Computed values

formula & symmetry & case & method & remark & substitution energy [eV] \\
\hline
MgCd$_3$S$_3$Te & Cm, monoclinic & Sb incorporated on the Te sublattice ($\mathrm{Sb_{Te}}$) (next to 3 Cd and 1 Mg), sublattice concentration 1/4 & PBEsol & - & 1.54 \\
Sc$_3$Cu$_2$Ga$_3$ & Cmcm, orthorhombic & Ge incorporated on the Ga sublattice ($\mathrm{Ge_{Ga}}$) (10-fold site), sublattice concentration 1/18 & HSE06 & doubtful: it includes the strain energy of another functional's geometry & -0.37 \\